First-principles data

## cubic HfO2 (111) slab model (space group P-43m, 5 cation layers, no substrate), at -6% biaxial strain, bare, held to its symmetry
r2SCAN+rVV10 results
remark: not checked against measurements; includes the effect of the field from its faces' net charge; keeps its phase only while its symmetry is held
excess normal force per unit width per face along the 6.73 Å cell edge (positive in tension): 1.69 N/m
surface excess stress per side of the slab, at right angles to the 6.73 Å cell axis (negative if compressive): 1.68 N/m
unsigned excess shear stress τ per film face along the cell's 6.73 Å side: 0.02 N/m